Calculated properties

Compound  Symmetry  Method  Result
Cs(H2S)2(SeH)  Pmc21  HSE06  atomic volume 21.9 Å^3/atom
BaCe<sub>2</sub>O<sub>4</sub> (barium cerium oxide)  Cmcm, orthorhombic  r²SCAN  modulus of elasticity in shear 41 GPa; elastic modulus 108 GPa